First-principles data

[r2SCAN] O diffusion along the coincidence interface of Ru(0001) with TiN(001), domain-matched at 16:11 surface unit cells, 4.3° twist, TiN carrying strains of 3.1% and -0.2% (remark: this method missed its lab check; an idealized interface): barrier to interstitial diffusion of O along [2-1-10] = 1.60 eV, barrier to interstitial diffusion of O along [01-10] = 1.60 eV